{"compound": "Heusler LiAg2Sn(110) slab", "system": "4.6-Å-thick slab", "method": "PBEsol", "vacuum work function [eV]": 3.98}
{"compound": "TaPtSi2(100) slab", "space_group": "Pmn2_1, #31", "system": "3.5-Å-thick slab", "method": "PBEsol", "vacuum work function [eV]": 4.52}